Computed values

Q: What does PBEsol give for a neutral Ge interstitial in YAlGe2O7 (C2) (33-atom cell, from the pure elements)?
A: The defect formation enthalpy ΔH_f is 3.6 eV.

Task: estimate the HSE06 result for orthorhombic InCuSnS3 (Ama2).
Answer: absorption edge at α = 10 μm⁻¹ 2.152 eV, reflectance R at λ = 589 nm 35.90 %, real refractive index (589 nm) 3.942, extinction coefficient at 589 nm 0.420, real refractive index (193 nm) 2.186 and extinction coefficient at 193 nm 1.808

Task: estimate the PBEsol result for Nb2IrAl3 (P63/mmc).
Answer: N(E) within ~0.4 eV of E_F 0.529 states/eV per atom

Q: What does PBEsol give for the point defect Sb_In^0 in tetragonal InSbTe2 (P4/mmm) (32-atom host supercell, chemical potentials taken from the elemental phases) (remark: doubtful)?
A: The defect formation enthalpy ΔH_f is 0.7 eV.